Simulation summary

GGA-PBEsol run on MgAg2GeSe4 (Aem2) finished: formation enthalpy = -0.35 eV per atom
DD-RSH-CAM run on LaAuTe2 (Pnnm) finished: calculated energy band gap = 2.15 eV
AM05 run on NbPt3 (Pm-3m), +1.5% uniaxial strain along [001] finished: electronic density of states near the Fermi level (within about 0.2 eV) = 1.391 states/eV per atom, avg. Fermi velocity vF = 2.449 10⁵ m/s
PBEsol+SOC run on URh2Ga2 (Fmmm) finished: magnetization M = 0.00 μB/atom
GW (G₀W₀@r2SCAN) run on C4H10F4GeS2 (P2_1/c) finished: calculated min. direct gap = 7.784 eV
r2SCAN meta-GGA run on MgCd2Cu2O5 (Cm) (remark: not the ground state) finished: highest spin magnetic moment among all atomic sites = 0.657 μB
r2SCAN50 run on Zr2SnSSe5 (P3m1) finished: calculated min. direct gap = 3.942 eV
r2SCAN meta-GGA run on IrRuO3 (Pm-3m) (remark: doubtful) finished: electronic density of states near the Fermi level (within about 0.2 eV) = 0.469 states/eV per atom, spin polarization near EF = -82.19 %